Q: What does DFT-HSE06 give for SnTiBa2O6 in Fm-3m, No. 225?
A: The theoretical min. direct gap is 4.53 eV.

Task: estimate the r²SCAN0 result for La5Si3O13 in P6_3/m, No. 176.
Answer: theoretical min. direct gap 1.99 eV, density ρ 5.54 g/cm3 and formation energy ΔE_cp relative to the most competing phases 58 meV/atom